Calculated properties

At the r²SCAN+rVV10 level, Sc on Sb's site in stibnite Sb2S3 (Pnma) (on the 4c site with 5 S neighbours at a mean 2.70 Å) shows a nearest-neighbour distance dNN of Sc (neighbour: S), charge +2 of 2.54 angstrom, a Δr(Sc) from the lattice site, q = +2 of 0.72 angstrom, a nearest-neighbour distance dNN of Sc (neighbour: S), charge 0 of 2.43 angstrom, a Δr(Sc) from the lattice site, q = 0 of 0.23 angstrom, a nearest-neighbour distance dNN of Sc (neighbour: S), charge -2 of 2.51 angstrom and a Δr(Sc) from the lattice site, q = -2 of 0.11 angstrom.